Simulation summary

| Crystal | Symmetry | Case | Method | Remark | Effective formation energy at low temperature (stoichiometric crystal) [eV] |
|---|---|---|---|---|---|
| ZrAl | Cmcm | added Zr atom, having taken the site of one Al, which it pushed off | RPBE + dilute-defect thermodynamics | not checked against measurements; may depend on the cell's size | 3.36 |